Calculated properties

At the DFT-r2SCAN level, an O atom (bonded to 1 In, 1 Ga and 3 Zn; 3.19 Å from the defect) at an O vacancy holding one H (charge +1; as H on metal; the missing O was bonded to 1 Ga and 3 Zn; nearest metals Zn at 1.8 Å, Zn at 1.9 Å, Zn at 2.6 Å, Ga at 3.0 Å and In at 3.4 Å) in amorphous-phase InGaZnO$_4$ (remark: not checked against measurements; a learned potential made the glass; without the cell's charged background, about 0.2 eV higher per unit of positive charge; with the core hole its sign may differ) shows an initial-state O 1s core-level binding energy shift relative to the O average in the defect-free film of 0.47 eV and an initial-state O 1s core-level shift (CLS) from the same atom's binding energy in the pristine structure of 0.24 eV.